Calculated properties

* InAlPAs (Pmm2): DFT (PBEsol) lowest optical phonon at the zone centre (negative if imaginary) 76.22 cm⁻¹
* cuprite Cu2O, +1.5% [001] uniaxial strain: LDA+U lowest optical phonon at the zone centre (negative if imaginary) 61.53 cm⁻¹
* CdHgSe2 (P-4m2), -1% biaxial strain in the (001) plane: Stillinger-Weber (force field) lowest optical phonon at the zone centre (negative if imaginary) 82.46 cm⁻¹
* InGaTe2 (I4/mcm), (001) biaxial strain, ε∥ = +3.6%, ε⊥ = 0: DFT (PBE) lowest optical phonon at the zone centre (negative if imaginary) -31.68 cm⁻¹
* wurtzite ZnS: PET-MAD-S 1.6+D3(BJ) (machine-learned potential) lowest optical phonon at the zone centre (negative if imaginary) 67.66 cm⁻¹
* Pt2NCl (P-4m2): DFT (PBEsol) lowest optical phonon at the zone centre (negative if imaginary) 101.8 cm⁻¹
* Ru2PdNiSi2 (P-6m2): MACE-MPA-0 (machine-learned potential) lowest optical phonon at the zone centre (negative if imaginary) -138.3 cm⁻¹
* In3AsSb2 (I-4m2), (001) biaxial strain, ε∥ = +2.25%, ε⊥ = 0: DFT (PBEsol) lowest optical phonon at the zone centre (negative if imaginary) 38.43 cm⁻¹
* 2H-WSe2: GFN1-xTB (tight binding) lowest optical phonon at the zone centre (negative if imaginary) 23.70 cm⁻¹
* WTe2, atomically thin sheet: DFT (PBEsol) lowest optical phonon at the zone centre (negative if imaginary) 121.7 cm⁻¹
* MgI2 (R-3m), biaxial ε∥ = -2.4%, (0001) plane: vdW-DF lowest optical phonon at the zone centre (negative if imaginary) 62.45 cm⁻¹
* CdZnF4 (Cmmm): PBEsol+D3 lowest optical phonon at the zone centre (negative if imaginary) -66.81 cm⁻¹
* Pb3Se2Te (P-3m1), biaxial ε∥ = -1.5%, (0001) plane: GFN1-xTB (tight binding) lowest optical phonon at the zone centre (negative if imaginary) -62.44 cm⁻¹
* Hg2SeTe (P3m1): SevenNet-0 (machine-learned potential) lowest optical phonon at the zone centre (negative if imaginary) 17.79 cm⁻¹
* Ti3Mo2Cu5 (P3m1): EAM (force field) lowest optical phonon at the zone centre (negative if imaginary) 30.69 cm⁻¹
* FeSi-type CoGe, under an applied pressure of 2 GPa: DFT-LDA lowest optical phonon at the zone centre (negative if imaginary) 148.0 cm⁻¹
* ScInN2 (R-3m), +3% uniaxial strain along [0001], other dimensions held: DFT (PBE) lowest optical phonon at the zone centre (negative if imaginary) 105.3 cm⁻¹, mean electronic relative permittivity 9.533, long-wavelength refractive index (mean over directions) 3.087
* Co2PtCu (Cm): MACE-MPA-0 (machine-learned potential) lowest optical phonon at the zone centre (negative if imaginary) 101.3 cm⁻¹
* Sn2SSe, atomically thin sheet, with the lattice vectors of Pb2SSe: PET-OMAD-S (machine-learned potential) lowest optical phonon at the zone centre (negative if imaginary) 41.98 cm⁻¹
* MgZnO2 (I-42d), +1% biaxial strain in the (100) plane, other dimensions held: DFT (PBEsol) lowest optical phonon at the zone centre (negative if imaginary) 148.2 cm⁻¹, mean electronic relative permittivity 3.796, long-wavelength refractive index (mean over directions) 1.948
* Cd3Hg3S4Se2 (P3m1): Stillinger-Weber (force field) lowest optical phonon at the zone centre (negative if imaginary) 29.54 cm⁻¹
* ScAlN2 (R-3m): rev-vdW-DF2 lowest optical phonon at the zone centre (negative if imaginary) 214.6 cm⁻¹
* rutile (TiO2), uniaxial [001] strain of -2.4%, laterally clamped: r2SCAN meta-GGA lowest optical phonon at the zone centre (negative if imaginary) 118.0 cm⁻¹, mean electronic relative permittivity 6.884, long-wavelength refractive index (mean over directions) 2.624 [measured: unstrained TiO2 (rutile, P42/mnm): electronic permittivity 7.37 (weighted mean over directions), refractive index 2.76 (powder, pigment)]
* In6GaTe6Se (R3m): PET-MAD-S 1.6 (machine-learned potential) lowest optical phonon at the zone centre (negative if imaginary) 22.51 cm⁻¹